Within PET-MAD corrected by r²SCAN, by classical dynamics, tetragonal scheelite BVO (element: O, temperature: 1200, vacancies: 2) (remark: the mean slope of a curved Arrhenius plot) is found to have an E<sub>a</sub> for O diffusion (2% O-site vacancies, DFT-corrected MLIP-MD) of 1.27 eV.